Crystal  Space group  Case  Functional  Near-Fermi-level density of states (DOS, window half-width ≈ 0.2 eV) [states/eV per atom]
PtGe2(311) slab  Fm-3m  9.0 Å film  optB88-vdW  0.439
Zr8Au(100) slab  I4/mmm  9.5 Å film  DFT-PBEsol  1.297
BaAgF6(11-20) slab  R-3m  7.5 Å film  BLYP  0.514
TiNbVIr  F-43m  (110) surface, 6.5 Å film  DFT (LDA)  1.151